Calculated properties

Q: What does PBE+D3 give for LiZnN in F-43m (+1.6% biaxial strain in the (110) plane)?
A: The E_strained − E_unstrained is 4.425 meV atom⁻¹ and the mean in-plane stress σ∥ (positive = tensile) is 3.952 GPa.

Q: What does r2SCAN give for pyrite-type ruthenium(IV) sulfide in Pa-3?
A: The bulk modulus B0 is 183 GPa.